First-principles data

According to r2SCAN+rVV10, polar Pca2₁ HfO2 containing Co on 3.12% of cation sites together with compensating O-site vacancies on 1.56% of O sites (stress-free, one Hf31CoO63 SQS, monodomain, 1 = long axis, 3 = polarization direction with fluorite as the nonpolar reference) (remark: not checked against measurements) has an elastic stiffness C11 of 392 GPa, an elastic stiffness C22 of 401 GPa, an elastic stiffness C33 of 400 GPa, an elastic stiffness C23 of 131 GPa, an elastic stiffness C13 of 118 GPa and an elastic stiffness C12 of 150 GPa. At the PBEsol level, the band of the symmetric N-H stretch of weakly hydrogen-bonded NH2 bonded to Si (one mode per cell) at the reacting site after the step N-H* + SiMe3Cl → N-SiMe2Cl* + CH4 on NH2/NH-terminated β-Si3N4(0001) (6.0 NH2 nm⁻², 6.0 NH nm⁻²) (slab model with a cell area of 1.5 nm²) (remark: such values missed their lab check in r2SCAN+rVV10; the product may have lower forms) shows a harmonic vibrational frequency of 3356 cm⁻¹. According to rev-vdW-DF2, adsorbed NO on the Si-terminated (011) facet of IrSi (axes chosen so that b < a < c) (remark: this method missed its lab check) has an adsorption energy E_ads (negative = bound) of -1.60 eV and a formation energy taking NH3(g), H2O(g) and H2(g) as reference states of 2.62 eV. At the r2SCAN+rVV10//rev-vdW-DF2 level, the BF(a) → B(a) + F(a) dissociation step on the Rh(111) facet (remark: not checked against measurements; the slab's lower magnetic state isn't used) shows an energy of reaction with all species adsorbed separately of 1.85 eV. According to r2SCAN+rVV10, the band of the symmetric Mo-N stretch of NH2 bonded to two Mo (mixed with the skeletal bend at Mo bonded to 10 Mo and N; one mode per cell) at the reacting site after the step NH3 → NH2* + H* (NH3 dissociates at a bond to H) on bare Mo(110) (1.1 nm² cell) (remark: the product may have lower forms) has a mean length of the bonds involved in the stretch of 2.170 angstrom, a Cartesian interatomic force constant along the bond of 7.6 eV/Å² and a fraction of the band's vibrational character from the assigned motion of 67 %. According to optB88-vdW//rev-vdW-DF2, CCHO adsorbed on Ru(0001) (remark: the same calculation in rev-vdW-DF2 missed its lab check) has a formation energy taking CH4(g), H2O(g) and H2(g) as reference states of 2.31 eV. According to r2SCAN+rVV10, the etch step (*Ge)3GeH + HBr(g) → (*Ge)3GeBr + H2(g) (HBr replacing H) on H-Ge(111) surface with each top Ge atom singly terminated (lateral cell size: 1.25 nm²) has a Ge-Br distance at the transition state (a bond that the reaction forms) of 3.08 Å, a H-H distance at the transition state (a bond that the reaction forms) of 0.84 Å, a scissile Br–H bond length in the transition structure of 2.00 angstrom, a scissile Ge–H bond length in the transition structure of 1.96 angstrom and a lower limit on the imaginary-mode frequency ν_i at the saddle point of 669 cm⁻¹. According to transition-state theory on PBEsol, one Ti atom adsorbed on two epitaxial Ti monolayers constrained to the in-plane lattice of their Ta(110) substrate (remark: not checked against measurements; the added element's arrangement is assumed) has a surface-diffusion hop rate per path, lowest-barrier direction, 25 °C of 8.3e+09 s⁻¹ and a surface-diffusion hop rate per path, lowest-barrier direction, 100 °C of 2.2e+10 s⁻¹.